Computed values

According to DFT (r2SCAN), a sulfur-for-selenium substitution (S_Se) in Hf4SnC2Se [P-6m2] (on 1 of 4 sublattice sites) has a lattice constant a of 3.381 Å, a lattice constant c of 13.33 Å, a mean distance from the doped site to its 6 nearest neighbours of 2.708 Å and a change in volume per atom of -0.745 %. According to DFT (r2SCAN), the Sc3RhAl3Sn2(10-10) surface [P-62m] (d_slab = 6.0 Å) has a mean distance to the nearest neighbour of 2.694 Å, a distance between the film's outermost nuclei of 4.484 Å and a shortest distance between two atoms of 2.605 Å.